Compound; Space group; Case; Functional; Remark; Formation energy [eV]
ordered Al0.75Ga0.25N; Pm-3m; neutral missing N atom (next to 4 Al and 2 Ga), pure-element reservoirs, 32-atom supercell; MACE-MPA-0 (machine-learned potential); -; 3.8
CaMgO4; P21/c; neutral Ca vacancy, 24-atom cell, from the pure elements; PET-OMat-S (machine-learned potential); -; 7.8
La2CuO4; Cmce; neutral La vacancy, 28-atom cell, from the pure elements; DFT (r2SCAN); doubtful: it includes the strain energy of another functional's geometry; 9.5
TiVGe4; F222; neutral Ti-on-vanadium antisite, pure-element reservoirs, 36-atom supercell; PET-OMat-S (machine-learned potential); -; -0.8
In2Ga3Al2As7; P1; neutral missing As atom (next to 2 Ga and 2 In), pure-element reservoirs, 28-atom supercell; DFT-PBEsol; -; 2.5
PbSb2O6; P-31m; neutral interstitial Pb, pure-element reservoirs, 27-atom supercell; MACE-MPA-0 (machine-learned potential); -; 2.6
ordered GaP0.25As0.75; I-42m; neutral Ga-on-As antisite (site 1 of 2), pure-element reservoirs, 32-atom supercell; SevenNet-0 (machine-learned potential); -; 1.3
HfSTe; -; neutral Hf vacancy in a sheet, 36-atom cell, from the pure elements; RPBE; doubtful: it includes the strain energy of another functional's geometry; 3.6
Ir3SnO8; P2/m; neutral H at an interstitial site, pure-element reservoirs, 24-atom supercell; DFT-PBEsol; -; -0.1
paraelectric SbSI; -; neutral Sb-on-S antisite, pure-element reservoirs, 24-atom supercell; vdW-DF-cx; doubtful: it includes the strain energy of another functional's geometry; 1.7
beta-BiI; -; neutral missing I atom (site 2 of 2), 24-atom supercell, Bi-rich conditions; MACE-MPA-0+D3(BJ) (machine-learned potential); -; 1.0
SrS2; I4/mcm; neutral S vacancy, 24-atom cell, S-rich; PET-MAD-S 1.6 (machine-learned potential); -; 1.4